harmonic transition-state theory on rev-vdW-DF2 predicts that the reaction Ir(MeCp)(chd)* → Ir(MeCp)* + chd* on Ir(211) (chd: 1,3-cyclohexadiene) (remark: this method missed its lab check on barriers; DFT didn't follow the whole path; an earlier saddle may be higher) has a log10(k1/s⁻¹), forward step, T = 200 °C of 7.2, a log10(k1/s⁻¹), forward step, T = 300 °C of 8.2, a log10(k1/s⁻¹), forward step, T = 400 °C of 8.9, a log10 of the reverse rate constant in s⁻¹ at 300 °C, per site at unit coverages of -5.2 and a log10 of the reactive uptake coefficient per gas-surface collision at T = 300 °C of 0.0.

harmonic transition-state theory on RPBE//rev-vdW-DF2 gives formation of cyclo[C(CH2)CCHCHCH]* and H* from cyclo[C(CH2)CHCHCHCH]* on the Al3Sc(111) facet with Al/Sc termination a log10(k1/s⁻¹), forward step, T = 200 °C of -2.4, a log10(k1/s⁻¹), forward step, T = 300 °C of 0.3, a log10(k1/s⁻¹), forward step, T = 400 °C of 2.2, a log10 of the reverse rate constant in s⁻¹ at 300 °C, per site at unit coverages of 1.7 and a log10 of the reactive uptake coefficient per gas-surface collision at T = 300 °C of -7.6.

harmonic transition-state theory on optB88-vdW//rev-vdW-DF2 predicts that the surface reaction RuH2(PF3)3_ads → RuH2(PF3)2_ads + PF3_ads over Ru(0001) (remark: the same calculation in rev-vdW-DF2 missed its lab check on barriers; an earlier saddle may be higher) has a log10(k1/s⁻¹), forward step, T = 200 °C of 11.2, a log10(k1/s⁻¹), forward step, T = 300 °C of 11.5 and a log10(k1/s⁻¹), forward step, T = 400 °C of 11.7.

harmonic transition-state theory on r²SCAN+rVV10//rev-vdW-DF2 gives the reaction TiCpCl3* → TiCl3* + (Cp)* on Al-terminated γ-TiAl(110) (remark: the same calculation in rev-vdW-DF2 missed its lab check on barriers; the energy of spin polarization is rev-vdW-DF2's; DFT didn't follow the whole path; the saddle is mainly another motion than the bond's breaking; the slab's lower magnetic state isn't used) a log10(k1/s⁻¹), forward step, T = 200 °C of 1.5, a log10(k1/s⁻¹), forward step, T = 300 °C of 3.3, a log10(k1/s⁻¹), forward step, T = 400 °C of 4.6, a log10 of the reverse rate constant in s⁻¹ at 300 °C, per site at unit coverages of 0.0 and a log10 of the reactive uptake coefficient per gas-surface collision at T = 300 °C of -6.0.

harmonic transition-state theory on optB88-vdW//rev-vdW-DF2 predicts that MoOBr* → MoBr* + O* on the Si-terminated Mo3Si(110) surface (remark: the same calculation in rev-vdW-DF2 missed its lab check on barriers) has a log10(k1/s⁻¹), forward step, T = 200 °C of 4.1, a log10(k1/s⁻¹), forward step, T = 300 °C of 5.7, a log10(k1/s⁻¹), forward step, T = 400 °C of 6.8 and a log10 of the reverse rate constant in s⁻¹ at 300 °C, per site at unit coverages of 8.3.

harmonic transition-state theory on r²SCAN+rVV10//rev-vdW-DF2 predicts that the reaction Rh(chd)* → Rh* + chd* on Rh(111) (chd: 1,3-cyclohexadiene) (remark: the same calculation in rev-vdW-DF2 missed its lab check on barriers; DFT didn't follow the whole path; the slab's lower magnetic state isn't used) has a log10(k1/s⁻¹), forward step, T = 200 °C of 5.3, a log10(k1/s⁻¹), forward step, T = 300 °C of 6.5, a log10(k1/s⁻¹), forward step, T = 400 °C of 7.4 and a log10 of the reverse rate constant in s⁻¹ at 300 °C, per site at unit coverages of 7.6.

harmonic transition-state theory on rev-vdW-DF2 predicts that Mo(NH2)F5* → MoF5* + NH2* on the Mo/N-terminated β-Mo2N(001) surface (remark: this method missed its lab check on barriers) has a log10(k1/s⁻¹), forward step, T = 200 °C of 9.2, a log10(k1/s⁻¹), forward step, T = 300 °C of 9.7, a log10(k1/s⁻¹), forward step, T = 400 °C of 10.0 and a log10 of the reverse rate constant in s⁻¹ at 300 °C, per site at unit coverages of -4.8.

harmonic transition-state theory on RPBE//rev-vdW-DF2 gives the fragmentation of adsorbed Ta(CH3)Cl into TaCl and CH3 adspecies on Al-terminated Al3Ta(110) (remark: the saddle has no imaginary mode on a rigid slab) a log10(k1/s⁻¹), forward step, T = 200 °C of 4.4, a log10(k1/s⁻¹), forward step, T = 300 °C of 5.8, a log10(k1/s⁻¹), forward step, T = 400 °C of 6.8 and a log10 of the reverse rate constant in s⁻¹ at 300 °C, per site at unit coverages of 6.8.

harmonic transition-state theory on optB88-vdW//rev-vdW-DF2 gives the dissociation of adsorbed CH3CC into adsorbed CH2CC and H on the Al/Ni-terminated NiAl(110) surface (remark: the same calculation in rev-vdW-DF2 missed its lab check on barriers) a log10(k1/s⁻¹), forward step, T = 200 °C of -1.2, a log10(k1/s⁻¹), forward step, T = 300 °C of 1.1, a log10(k1/s⁻¹), forward step, T = 400 °C of 2.8 and a log10 of the reverse rate constant in s⁻¹ at 300 °C, per site at unit coverages of 5.9.

harmonic transition-state theory on r²SCAN+rVV10//rev-vdW-DF2 gives the elementary step *MoO2Cl → *MoOCl + *O on tetragonal-phase MoSi2(110) with mixed Mo/Si termination (remark: the same calculation in rev-vdW-DF2 missed its lab check on barriers) a log10(k1/s⁻¹), forward step, T = 200 °C of 10.3, a log10(k1/s⁻¹), forward step, T = 300 °C of 10.6, a log10(k1/s⁻¹), forward step, T = 400 °C of 10.8 and a log10 of the reverse rate constant in s⁻¹ at 300 °C, per site at unit coverages of 6.6.

harmonic transition-state theory on optB88-vdW//rev-vdW-DF2 predicts that the reaction NiCp(NO)* → Ni(cyclo[CCHCHCHCH])(NO)* + H* on Ni/Si-terminated NiSi(111) (remark: the same calculation in rev-vdW-DF2 missed its lab check on barriers) has a log10(k1/s⁻¹), forward step, T = 200 °C of -4.0, a log10(k1/s⁻¹), forward step, T = 300 °C of -1.1, a log10(k1/s⁻¹), forward step, T = 400 °C of 1.0, a log10 of the reverse rate constant in s⁻¹ at 300 °C, per site at unit coverages of -2.3 and a log10 of the reactive uptake coefficient per gas-surface collision at T = 300 °C of 0.0.

harmonic transition-state theory on r²SCAN+rVV10//rev-vdW-DF2 predicts that the reaction SiCl2OCH3* → SiClOCH3* + Cl* on Si-terminated NbSi2(10-12) (remark: the same calculation in rev-vdW-DF2 missed its lab check on barriers; the surface itself rearranges) has a log10(k1/s⁻¹), forward step, T = 200 °C of 6.3, a log10(k1/s⁻¹), forward step, T = 300 °C of 7.3, a log10(k1/s⁻¹), forward step, T = 400 °C of 7.9 and a log10 of the reverse rate constant in s⁻¹ at 300 °C, per site at unit coverages of 6.4.